Calculated properties

Calculations on Fe4Si (space group I4/m) with r2SCAN meta-GGA yield a 450 nm reflectance of 52 %, a 550 nm reflectance of 54 %, a 633 nm reflectance of 55 % and a 650 nm reflectance of 56 %.
With r2SCAN meta-GGA, we obtain for Y2Au3Al4Sn (space group P-4m2) a 450 nm reflectance of 52 %, a 550 nm reflectance of 54 %, a 633 nm reflectance of 53 % and a 650 nm reflectance of 52 %.
Calculations on CaRh4In8 (space group I4/mmm) with r2SCAN meta-GGA yield a 450 nm reflectance of 39 %, a 550 nm reflectance of 45 %, a 633 nm reflectance of 54 % and a 650 nm reflectance of 55 %.
With r2SCAN meta-GGA, we obtain for SrAuCd (space group Pnma) a 450 nm reflectance of 57 %, a 550 nm reflectance of 60 %, a 633 nm reflectance of 60 % and a 650 nm reflectance of 59 %.